* thermal ALD of Ir on Ir(111) from Ir(EtCp)(chd), then N2O, doses: 10 Pa for 2 s then 100 Pa for 10 s, with 5 s purges, chd: 1,3-cyclohexadiene: a mean-field microkinetic model on rev-vdW-DF2 (worse than guessing on published processes) (remark: this model missed its lab check; the model has no sink for the precursor's carbon, so any that stays limits growth; no sign that the precursor is stable; rests on which adsorbates are assumed to crowd each other; the precursor may go on decomposing, so the real window may end far lower; the film may be impure; near this end, the outcome rests on a by-product's vapour pressure, which is very unsure; near this end, etching may be this functional's error) highest temperature of the ALD window (scanned from 50 to 400 °C) 375 °C
* (010) YF3 surface, ligand transfer F* + SiCl4 → Cl* + SiFCl3, which hands Cl to a top Y atom (originally bonded to 8 F), cell area 1.66 nm²: transition-state theory on ωB97M-V//r2SCAN+rVV10 (remark: r2SCAN+rVV10 missed its lab check on barriers) log10 of the rate of crossing the barrier in s⁻¹ (from the gas at 1 Torr, per free site, 150 °C) -2.7, log10 of the rate of crossing the barrier in s⁻¹ (from the gas at 1 Torr, per free site, 250 °C) -2.0, log10 of the rate of crossing the barrier in s⁻¹ (from the gas at 1 Torr, per free site, 350 °C) -1.5, log10 of the rate constant of crossing the barrier in s⁻¹ (from the adsorbed state, 150 °C) 2.5, log10 of the rate constant of crossing the barrier in s⁻¹ (from the adsorbed state, 250 °C) 4.3, log10 of the rate constant of crossing the barrier in s⁻¹ (from the adsorbed state, 350 °C) 5.6
* H interstitial in amorphous In-Ga-Zn-O (In:Ga:Zn = 1:1:2), S8 (162-atom structural model): DD-PBE0 + transition-state theory with r2SCAN prefactors (remark: a learned potential made the glass; the activation energy is too high, to judge by measurements) log10 of the defect's diffusivity in cm²/s (charge +1, at 100 °C) -16.3, log10 of the defect's diffusivity in cm²/s (charge +1, at 200 °C) -13.3, log10 of the defect's diffusivity in cm²/s (charge +1, at 300 °C) -11.3, log10 of the defect's diffusivity in cm²/s (charge +1, at 400 °C) -10.0
* antipolar orthorhombic (Pbca) ZrO2 with La on 12.5% of the cation sites and compensating vacancies on 3.12% of the O sites, with the dopants clustered on neighbouring sites, fully relaxed Zr28La4O62 supercell: r2SCAN+rVV10 volume per cation site 35.08 Å³
* a-InGaZnO4, Ga atom (bonded to 4 O; 2.84 Å from the defect) at interstitial H (charge -1; as H on metal; nearest metals Zn at 1.7 Å, Zn at 1.7 Å, Ga at 2.8 Å, Zn at 3.4 Å and Ga at 3.5 Å): r2SCAN (remark: not checked against measurements; a learned potential made the glass; usually not the lowest form at this charge; includes a lasting rearrangement of the glass; without the cell's charged background, about 0.2 eV higher per unit of positive charge; with the core hole its sign may differ) initial-state Ga 1s binding-energy shift (relative to its element's mean in the defect-free film) -0.07 eV, initial-state Ga 1s binding-energy shift (relative to the same atom without the defect) 0.13 eV
* Ru at the coincidence interface of Rh(111) with β-Si3N4(0001), one solute atom per 1.56 nm², matched at 25:3 surface cells, rotated by 30°, Si3N4 strained by 2% and 2%: PBEsol (remark: the same calculation in r2SCAN missed its lab check; an idealized interface, with no sites tried inside the Si3N4; includes a transfer of charge that parted faces wouldn't have) Rice-Wang change in the work of separation per solute atom (negative if embrittling) (solute on the Si3N4 fracture surface) 2.69 eV
* gallium antimonide (GaSb) (F-43m, No. 216), P substituting for Sb at the (111) coherent twin boundary, twinned by rotation, not reflection, net charge 0: PBEsol on r2SCAN geometries (remark: not checked against measurements) segregation energy (on the site nearest the fault plane, negative if bound) 0.018 eV, segregation energy (on the lowest site near the fault, negative if bound) 0.000 eV
* Al7BN8 (Cm), Zr on B's site, an ordered alloy: HSE06 (remark: less sure for a partly filled d or f shell; a charge may not be stable; the carriers may be the host's own; the host's gap may be too narrow; this method missed its lab check) transition level above valence band (0/-1) 4.93 eV, transition level below conduction band (0/-1) 0.12 eV, transition level above valence band (-1/-2) 5.00 eV, transition level below conduction band (-1/-2) 0.06 eV